Computed values

HSE gives V_O + H near the interface of a-HfO₂ on a-InGa₃Zn₂O₈ (0.7 Å into the amorphous InGa3Zn2O8 from interface 2) (remark: one site in one model; a lower structure may be missing; the passivant doesn't stay bonded at the defect; a nearby site is lower; a lower state of another sort isn't counted; includes a wider rearrangement of the stack; its depth differs with its charge; not checked against measurements) a reaction energy of passivation with H₂ as the atomic reservoir, EF at midgap of amorphous InGa₃Zn₂O₈ (negative if exothermic) of -1.48 eV. transition-state theory on rev-vdW-DF2//r2SCAN+rVV10 predicts that the reaction [C4H10O3P]* + Mo(PhEt)2 → [C4H10O3P]Mo(PhEt)* + PhEt (Mo(PhEt)2 = bis(ethylbenzene)molybdenum) at a full inhibitor layer of butylphosphonic acid (bound by BuPO3H2 → PC4H10O3* + ½ H2; 5.6 per nm²), less one molecule per cell, on clean TiN(100) surface (1.78 nm² cell, gas at 10 Pa) (remark: not checked against measurements; from a constrained structure, not a true saddle; its electronic state is in doubt; with estimated vibrations) has a log10 of the first-order rate constant for reaction of the adsorbed species, in s⁻¹, at 250 °C of -41.8. HISS gives a singly coordinated O with a dangling bond, bonded to one Si, near the SiO₂/Si(110) interface, interface model 2 (3.6 Å into the amorphous SiO2 from interface 2, Fermi level at the VBM of Si, against H2 molecules) (remark: one site in one model; not checked against measurements) a defect formation energy at charge -1, measured from the H-passivated configuration of the site of 3.23 eV. harmonic transition-state theory on r2SCAN+rVV10//rev-vdW-DF2 gives (CH₃)₃CN transfer from adsorbed MoO((CH₃)₃CN) to the Mo(111) surface (leaving adsorbed MoO) (remark: the same calculation in rev-vdW-DF2 missed its lab check on barriers) a log₁₀ of the forward rate constant kf (s⁻¹) at 200 °C of -1.0, a log₁₀ of the forward rate constant kf (s⁻¹) at 300 °C of 1.4, a log₁₀ of the forward rate constant kf (s⁻¹) at 400 °C of 3.1 and a log10 of the site-normalized backward rate constant in s⁻¹ at unit coverages, 300 °C of 7.8. ωB97M-V//ωB97X-D3(BJ) gives gaseous V(O)H2 (name: dihydridooxovanadium) a V 3d component of the MO hosting the attached electron after geometry relaxation of the anion of 80 %, a V 4s component of the MO hosting the attached electron after geometry relaxation of the anion of 15 % and an rms radius of the anion orbital holding the extra electron after geometry relaxation of 1.2 Å. PBEsol on HSE06 geometries predicts that the complex formed by the H interstitial and a Si vacancy in 3C-SiC (3C polytype, charge 0, spin 3/2, about C3v symmetry, nucleus: C with 4 Si at 1.88 to 1.90 Å, 2.91 Å from the atom with the most spin, mean of 3 alike) (remark: a state with opposed spins is lower; not HSE06's ground state) has a ¹³C Fermi contact term a of 5.16 MHz, a dipolar ¹³C hyperfine coupling constant T (A∥ = a_iso + 2T) of 1.87 MHz and a N↑ − N↓ in the atom's Voronoi cell of 0.052 electrons. r2SCAN ΔSCF on r2SCAN+rVV10 geometries predicts that an O atom (in ClMoO2; bonded to Mo; accepting an H bond from O; one of 2 alike) of the adsorbed product of the step O-SiMe3* + MoO2Cl2 → O-MoO2Cl* + SiMe3Cl (earlier: SiMe3(NMe2) binds at O-H and loses NMe2 as HNMe2) on α-cristobalite SiO₂(101) slab with single (Q3) silanols at a coverage of 4.9 nm⁻² (coverage 0.61 per nm²) (remark: its lab check passed, but had no case like this; the product may have lower forms) has a BE(O 1s) relative to E_vac of the surface prior to adsorption (single-line experimental calibration) of 537.22 eV, an EB(O 1s) − EB(substrate O 1s) of -0.75 eV, an initial-state contribution to the O 1s core-level shift relative to the substrate peak of 0.60 eV and a final-state contribution to the O 1s core-level shift relative to the substrate peak of -1.35 eV. ωB97M-V//PBE0-D3(BJ) gives the gas-phase reaction SiMe3(NHSiMe3) + NH3 → SiMe3(NH2) + SiMe3(NH2) (remark: not checked against measurements; the barrier from the reactants' complex may be much higher) a single-step enthalpy barrier at 298 K from separated reactants of 164.0 kJ/mol, a ΔG‡ (298 K, 1 bar), one step, relative to separated reactants of 213 kJ/mol, a ΔG‡ (500 K, 1 bar), one step, relative to separated reactants of 246 kJ/mol and a ΔG‡ (700 K, 1 bar), one step, relative to separated reactants of 280 kJ/mol.